First-principles data

- amorphous HfO2 with 6.7 OH per nm², surface Hf atom (bonded to 6 O, and to Cl of the adsorbate; 3.1 Å below the adsorbate-free surface's top heavy atom) beside the adsorbed product of the step O-H* + HfCl4 → O-HfCl3* + HCl, coverage 0.84 per nm²: r²SCAN ΔSCF on r²SCAN+rVV10 geometries (remark: its lab check passed, but had no case like this; one small patch, and a learned potential made the glass; its calibration, in a metal, may not carry over; the product may have lower forms; less sure for a transition metal in a compound) Hf 4f7/2 core ionization energy (relative to the vacuum level of the surface with no adsorbate, calibrated using one experimental peak) 21.07 eV
- clean GaN(101̄0), Hf atom (in C6H18HfN3; bonded to 3 N, and to 2 N of the surface) of the adsorbed product of the step Hf(NMe2)4 → Hf(NMe2)3* + NMe2*, coverage 1.01 per nm²: r²SCAN ΔSCF on r²SCAN+rVV10 geometries (remark: its lab check passed, but had no case like this; its calibration, in a metal, may not carry over; the product may have lower forms; less sure for a transition metal in a compound) Hf 4f7/2 core ionization energy (relative to the vacuum level of the surface with no adsorbate, calibrated using one experimental peak) 21.29 eV
- bare Cu(111) surface, Hf atom (in Cl3Hf; bonded to 3 Cl, and to Cu of the surface) of the adsorbed product of the step HfCl4 → HfCl3* + Cl*, coverage 1.14 per nm²: RPBE ΔSCF on r²SCAN+rVV10 geometries (remark: its lab check passed, but had no case like this; its calibration, in a metal, may not carry over; the product may have lower forms; less sure for a transition metal in a compound) Hf 4f7/2 BE (vs. EF, one-point calibration to experiment) 15.96 eV
- hydroxylated alpha-phase Al₂O₃ (0001) with 15.3 × 10¹⁴ bridging OH groups per cm², Hf atom (in C6H17HfN2O; bonded to O and 2 N, and to 3 O of the surface) of the adsorbed product of the step O-Hf(NEtMe)3* + H2O → O-Hf(NEtMe)2(OH)* + HNEtMe (earlier: Hf(NEtMe)4 binds at O-H and loses NEtMe as HNEtMe), coverage 0.73 per nm²: r²SCAN ΔSCF on r²SCAN+rVV10 geometries (remark: its lab check passed, but had no case like this; its calibration, in a metal, may not carry over; the product may have lower forms; less sure for a transition metal in a compound) Hf 4f7/2 core ionization energy (relative to the vacuum level of the surface with no adsorbate, calibrated using one experimental peak) 19.52 eV
- Si(100)-(2×1), with one Cl on each dimer atom, Hf atom (in C11H13Hf; bonded to 11 C, and to Cl of the surface) of reacted HfCp2Me2 (split into C11H13ClHf (with Cl from the slab, with no bond to the surface) and CH3 (on Si)), coverage 0.85 per nm²: r²SCAN ΔSCF on r²SCAN+rVV10 geometries (remark: its lab check passed, but had no case like this; its calibration, in a metal, may not carry over; other products may be lower; less sure for a transition metal in a compound) Hf 4f7/2 core ionization energy (relative to the vacuum level of the surface with no adsorbate, calibrated using one experimental peak) 20.96 eV
- SiO₂(101) (α-cristobalite, single SiOH: 4.9 nm⁻²), Hf atom (in Cl3H2Hf2O3; bonded to 2 O and 3 Cl) of the adsorbed product of the step Hf-O-H* + HfCl4 → Hf-O-HfCl3* + HCl (earlier: HfCl4 binds at O-H and loses Cl as HCl, then H2O replaces the grafted group's Cl with OH, releasing HCl (three times)), coverage 0.61 per nm²: r²SCAN ΔSCF on r²SCAN+rVV10 geometries (remark: its lab check passed, but had no case like this; its calibration, in a metal, may not carry over; the product may have lower forms; less sure for a transition metal in a compound) Hf 4f7/2 core ionization energy (relative to the vacuum level of the surface with no adsorbate, calibrated using one experimental peak) 22.99 eV
- (111) surface of TiN with a full oxygen overlayer where the next nitrogen layer would lie and hydrogen on every third oxygen atom, Hf atom (bonded to 4 Cl, and to O of the surface) of intact adsorbed HfCl4, coverage 1.08 per nm²: RPBE ΔSCF on r²SCAN+rVV10 geometries (remark: its lab check passed, but had no case like this; an idealized termination; its calibration, in a metal, may not carry over; less sure for a transition metal in a compound) Hf 4f7/2 BE (vs. EF, one-point calibration to experiment) 16.66 eV
- NH₂/NH-terminated a-Si₃N₄ (4.3 NH₂ nm⁻², 4.3 NH nm⁻²), Hf atom (bonded to 4 Br, and to 2 N of the surface) of intact adsorbed HfBr4, coverage 0.86 per nm²: HSE06 ΔSCF on r²SCAN+rVV10 geometries (remark: its lab check passed, but had no case like this; one small patch, and a learned potential made the glass; the surface is metastable, as it has a lower form; its calibration, in a metal, may not carry over; at best metastable, as a reacted form is lower; less sure, as electrons probably drifted into a level that the hole pulls down; less sure for a transition metal in a compound) Hf 4f7/2 core ionization energy (relative to the vacuum level of the surface with no adsorbate, calibrated using one experimental peak) 21.13 eV
- clean NiAl(110), Hf atom (bonded to 4 Cl, and to Ni of the surface) of intact adsorbed HfCl4, coverage 1.08 per nm²: RPBE ΔSCF on r²SCAN+rVV10 geometries (remark: its lab check passed, but had no case like this; its calibration, in a metal, may not carry over; less sure for a transition metal in a compound) Hf 4f7/2 BE (vs. EF, one-point calibration to experiment) 15.85 eV
- GaAs(110) with one OH on each surface Ga atom and one H on each surface As atom, Hf atom (in Cl3Hf; bonded to 3 Cl, and to 2 O of the surface) of the adsorbed product of the step O-H* + HfCl4 → O-HfCl3* + HCl, coverage 0.74 per nm²: PBEsol ΔSCF on r²SCAN+rVV10 geometries (remark: its lab check passed, but had no case like this; the surface is metastable, as it has a lower form; its calibration, in a metal, may not carry over; the product may have lower forms; less sure for a transition metal in a compound) Hf 4f7/2 core ionization energy (relative to the vacuum level of the surface with no adsorbate, calibrated using one experimental peak) 20.96 eV
- hydroxylated monoclinic ZrO2(-111), with 4.5 bridging OH per nm², Hf atom (in Cl2HHfO; bonded to O and 2 Cl, and to 3 O of the surface) of the adsorbed product of the step O-HfCl3* + H2O → O-HfCl2(OH)* + HCl (earlier: HfCl4 binds at O-H and loses Cl as HCl), coverage 0.75 per nm²: HSE06 ΔSCF on r²SCAN+rVV10 geometries (remark: its lab check passed, but had no case like this; its calibration, in a metal, may not carry over; the product may have lower forms; less sure for a transition metal in a compound) Hf 4f7/2 core ionization energy (relative to the vacuum level of the surface with no adsorbate, calibrated using one experimental peak) 21.01 eV
- Ge(100)-(2×1) slab with one OH at the same end of every dimer in a row and one H at the opposite end, Hf atom (in C6H18HfN3; bonded to 3 N, and to O of the surface) of the adsorbed product of the step O-H* + Hf(NMe2)4 → O-Hf(NMe2)3* + HNMe2, coverage 0.78 per nm²: r²SCAN ΔSCF on r²SCAN+rVV10 geometries (remark: its lab check passed, but had no case like this; its calibration, in a metal, may not carry over; the product may have lower forms; less sure for a transition metal in a compound) Hf 4f7/2 core ionization energy (relative to the vacuum level of the surface with no adsorbate, calibrated using one experimental peak) 19.90 eV
- p(2×1)-O/Mo(110) (0.5 ML, threefold hollow), Hf atom (in Cl3Hf; bonded to 3 Cl, and to 2 O of the surface) of reacted HfCl4 (split into Cl3Hf (on Mo and O) and Cl (on Mo)), coverage 0.89 per nm²: RPBE ΔSCF on r²SCAN+rVV10 geometries (remark: its lab check passed, but had no case like this; its calibration, in a metal, may not carry over; other products may be lower; less sure for a transition metal in a compound) Hf 4f7/2 BE (vs. EF, one-point calibration to experiment) 16.28 eV